Computed values

LAK gives Ga<sub>2</sub>B<sub>2</sub>PSb<sub>3</sub> (R3m, no. 160) (remark: doubtful: it includes the strain energy of another functional's geometry) an E<sub>f</sub> of 0.1 eV per atom.
LDA gives SnVGe<sub>2</sub> (P-4m2, no. 115) (remark: doubtful: it includes the strain energy of another functional's geometry) an E<sub>f</sub> of 0.6 eV per atom.
SevenNet-l3i5 (machine-learned potential) predicts that Au<sub>3</sub>Ag<sub>5</sub> (Pm, no. 6) has an E<sub>f</sub> of 0.0 eV per atom.
PET-OMAD-S (machine-learned potential) predicts that GaAl<sub>2</sub>Sb<sub>3</sub> (Cc, no. 9) has an E<sub>f</sub> of -0.1 eV per atom.
PBE gives YScAlN3 (Amm2) (remark: doubtful: it includes the strain energy of another functional's geometry) an E<sub>f</sub> of -1.4 eV per atom.
PBE predicts that WMo7Ir5Pt3 (Pm) (remark: doubtful: it includes the strain energy of another functional's geometry) has an E<sub>f</sub> of -0.3 eV per atom.
PBE gives BaSrRu2O6 (Fm-3m) (remark: doubtful: it includes the strain energy of another functional's geometry) an E<sub>f</sub> of -1.7 eV per atom.
r2SCAN gives Zn<sub>2</sub>HfGeO<sub>6</sub> (R3, no. 146) (remark: doubtful: it includes the strain energy of another functional's geometry) an E<sub>f</sub> of -2.3 eV per atom.
LDA predicts that CoAuAs<sub>4</sub> (C2/m, no. 12) (remark: doubtful: it includes the strain energy of another functional's geometry) has an E<sub>f</sub> of 0.1 eV per atom.
PBE gives AlInGaN<sub>3</sub> (I4mm, no. 107) an E<sub>f</sub> of -0.2 eV per atom.
r²SCAN+rVV10 gives Mn2P2S3Se3 (R3) an E<sub>f</sub> of -0.6 eV per atom.
PET-MAD-S 1.6 (machine-learned potential) gives Al2B4N5Sb (Cm) (remark: doubtful: it includes the strain energy of another functional's geometry) an E<sub>f</sub> of -0.5 eV per atom.
PBE+D3(BJ) predicts that SbNbBi<sub>2</sub>Cl<sub>2</sub> (P3m1, no. 156) has an E<sub>f</sub> of -0.3 eV per atom.
SevenNet-l3i5 (machine-learned potential) predicts that SnCdZnO<sub>3</sub> (P3m1, no. 156) has an E<sub>f</sub> of -1.1 eV per atom.
LDA predicts that TiMoAl<sub>4</sub> (Amm2, no. 38) (remark: doubtful: it includes the strain energy of another functional's geometry) has an E<sub>f</sub> of -0.3 eV per atom.
PET-OMAD-S (machine-learned potential) predicts that Ta2HfC3 (Immm) has an E<sub>f</sub> of -0.8 eV per atom.
r2SCAN predicts that Co<sub>2</sub>Pt<sub>3</sub>Si<sub>10</sub> (I4/mmm, no. 139) has an E<sub>f</sub> of -0.4 eV per atom.
PBE gives Cd2ZnSSe2 (Cm) an E<sub>f</sub> of -0.7 eV per atom.
PET-OMAD-S (machine-learned potential) gives In<sub>2</sub>Al<sub>5</sub> (C2/m, no. 12) an E<sub>f</sub> of 0.1 eV per atom.
PBE gives CdZnS<sub>2</sub> (Cm, no. 8) (remark: doubtful: it includes the strain energy of another functional's geometry) an E<sub>f</sub> of -0.7 eV per atom.
SevenNet-l3i5 (machine-learned potential) predicts that HInO2 (Pnnm) has an E<sub>f</sub> of -1.4 eV per atom.
MACE-MPA-0 (machine-learned potential) predicts that CoRuSn<sub>4</sub> (P4/mmm, no. 123) has an E<sub>f</sub> of -0.1 eV per atom.
rSCAN gives HfTiSe<sub>4</sub> (P-4m2, no. 115) (remark: doubtful: it includes the strain energy of another functional's geometry) an E<sub>f</sub> of -1.0 eV per atom.
PBE+U gives EuSrSiS4 (P21/m) an E<sub>f</sub> of -1.9 eV per atom.
LDA gives Ru<sub>6</sub>CN<sub>2</sub> (P312, no. 149) an E<sub>f</sub> of 0.2 eV per atom.
PET-OMat-S (machine-learned potential) predicts that V<sub>2</sub>HfCN<sub>2</sub> (I4/mmm, no. 139) has an E<sub>f</sub> of -0.9 eV per atom.
PBEsol predicts that Sb<sub>2</sub>AlP<sub>3</sub> (P-6m2, no. 187) has an E<sub>f</sub> of 0.1 eV per atom.
RPBE gives Hf5ZrN6 (P-6m2) (remark: doubtful: it includes the strain energy of another functional's geometry) an E<sub>f</sub> of -1.7 eV per atom.
PBE+D3 predicts that CsCuCl3 (Pm-3m) has an E<sub>f</sub> of -1.2 eV per atom.
LDA gives La3Si2 (P4/mbm) an E<sub>f</sub> of -0.6 eV per atom.
PBE+D3(BJ) predicts that SnGeSe4 (P-1) has an E<sub>f</sub> of -0.2 eV per atom.
MACE-MPA-0 (machine-learned potential) predicts that VMoSe<sub>3</sub>Te (P3m1, no. 156) (remark: doubtful: it includes the strain energy of another functional's geometry) has an E<sub>f</sub> of -0.5 eV per atom.